First-principles data

Q: What does r2SCAN give for FeB-type titanium monosilicide?
A: The volume is 15 Å³ per atom.

Q: What does PBEsol give for Hg4Zn2SeS2Te3 in Pm?
A: The volume is 28 Å³ per atom.

Q: What does PBE+U give for rutile titanium dioxide (110) in #136 (13.0 Å thick film) (remark: doubtful: it includes the strain energy of another functional's geometry)?
A: The surface energy is 0.7 J/m².
Experiment gives TiO2 (rutile, P42/mnm) a mean surface energy of 2.2 J/m² (surface enthalpy).

Task: estimate the r2SCAN result for rhombohedral HfZrCN (112̄0) in #160 (6.5 Å thick film) (remark: doubtful).
Answer: density of states within about 0.2 eV of the Fermi level 0.449 states/eV per atom

Q: What does PBEsol give for cubic cobalt (110) in #225 (4.9 Å thick film) (remark: doubtful)?
A: The density of states within about 0.2 eV of the Fermi level is 3.426 states/eV per atom.

Q: What does r2SCAN give for rhombohedral SnSb₂S₂Te₂ in #160 (remark: doubtful: it includes the strain energy of another functional's geometry)?
A: The formation energy is -0.2 eV per atom.

Q: What does PBEsol give for monoclinic MgZn₂O₃ in #8?
A: The lattice constant a is 11.76 Å, the lattice constant b is 3.255 Å, the lattice constant c is 7.634 Å and the β of the conventional cell is 104.1 °.

Q: What does PBEsol give for the C_N defect (next to 3 Ge) in rhombohedral ordered Ge₁.₅Si₁.₅N₄ in #146 (on 1 of 16 sublattice sites)?
A: The lattice constant a is 9.451 Å, the lattice constant c is 5.721 Å, the mean distance from the doped site to its 3 nearest neighbours is 1.863 Å and the change in volume per atom is 1.062 %.

Task: estimate the PBEsol result for monoclinic BaSb₂ (010) in #12 (5.1 Å thick film) (remark: doubtful: it includes the strain energy of another functional's geometry).
Answer: surface energy 0.3 J/m²

Q: What does optB88-vdW give for the Mg_Al defect (site 2 of 3) in trigonal Ga₃Al₃N₅P in #156 (on 1 of 9 sublattice sites) (remark: doubtful: the cell isn't fully relaxed)?
A: The substitution energy is 0.9 eV.

Q: What does PBEsol give for the (111) surface of Tl in Im-3m (5.7 Å film) (remark: doubtful)?
A: The density of states within about 0.2 eV of the Fermi level is 0.576 states/eV per atom.

Q: What does r2SCAN give for TiPN3 in Amm2?
A: The shear modulus (Hill average) is 65.93 GPa, the Young's modulus (Hill average) is 177.3 GPa, the Poisson's ratio (Hill average) is 0.344, the longitudinal speed of sound in a polycrystal is 9.392 km/s, the transverse speed of sound in a polycrystal is 4.574 km/s and the elastic Debye temperature is 655.1 K.

Task: estimate the PET-OMAD-S (machine-learned potential) result for cubic potassium thioantimonate (001) in #217 (19.2 Å thick film).
Answer: surface energy 0.2 J/m²

Q: What does PBE give for Ni2GeSi in Pmn21?
A: The volume is 13 Å³ per atom.

Task: estimate the PBEsol result for rhombohedral Ta₂NbC₃ in #155.
Answer: volume 11 Å³ per atom

Q: What does PBE give for zinc blende hafnium carbide (110) (3.6 Å thick film)?
A: The mean distance to the nearest neighbour is 2.064 Å, the distance between the film's outermost nuclei is 1.591 Å and the shortest distance between two atoms is 2.064 Å.